{"formula": "Li-Zr co-doped wurtzite GaN with 2.08% Li and 4.17% Zr on the cation sites", "case": "zero stress, single Ga₄₅Zr₂LiN₄₈ SQS, homogeneous polarization switching via the nonpolar h-BN-like phase", "xc": "DFT-LDA", "remark": "not checked against measurements", "switching barrier [meV per formula unit]": 404.9, "energy of the reversed state relative to the start, with the dopants left in place [meV per formula unit]": -1.2, "spontaneous polarization (half the charge switched along c) [μC/cm²]": 133.8}
{"formula": "initially bare GaN(10-10), after adsorbing 4.1 HF per nm²", "case": "reaction HF(g) → HF(surface, split or whole), 0.99 nm² cell", "xc": "r2SCAN+rVV10", "remark": "not checked against measurements", "mean reaction energy (from zero up to this coverage) [eV]": -2.94, "mean reaction energy (from 3.0 per nm² up to this coverage) [eV]": -3.08}